Task: estimate the HSE result for LuGeS (space group P4/nmm) (remark: without LO-TO splitting).
Answer: top zone-centre optical mode 277 cm-1

Task: estimate the GGA-PBEsol result for Sn3Ge8Si (space group P3m1) (+2.25% shear strain between [11-20] and [0001]) (remark: without LO-TO splitting).
Answer: top zone-centre optical mode 359 cm-1

Task: estimate the Stillinger-Weber (force field) result for Cd2HgSeTe2 (space group Cm) (+1.12% shear strain between [001] and [010]) (remark: without LO-TO splitting).
Answer: top zone-centre optical mode 233 cm-1

Q: What does PET-OMat-S (machine-learned potential) give for AgCuHgSiTe4 (space group I-4) (remark: without LO-TO splitting)?
A: The top zone-centre optical mode is 325 cm-1.